Al$_{3}$RhMg$_{3}$Si$_{2}$ [P31m, trigonal], neutral vacancy on the silicon sublattice (V$_\text{Si}$), 54-atom cell, from the pure elements by PBEsol (remark: doubtful) -> formation enthalpy 0.91 eV
Cs2SrMgBi2 [P-4m2], neutral Sr-on-Cs antisite, 24-atom cell, from the pure elements by r2SCAN+D4 (remark: doubtful: it includes the strain energy of another functional's geometry) -> formation enthalpy 0.64 eV